Computed values

At the r2SCAN level, Ca2YRuO6 (space group #12) (same cell size and shape as Ca2ScRuO6) shows a net magnetic moment of 0.30 μB per atom.
According to MVS, Fe5Si (space group #189) has a net magnetic moment of 2.06 μB per atom.